Within r2SCAN, GaRu2Mg2 in P4/mbm, No. 127 is found to have a volume of 16.8 Å³ per atom. SnZnSr2Se5 in Cmc2_1, No. 36 was studied in r2SCAN+rVV10, where its volume equals 26.0 Å³ per atom.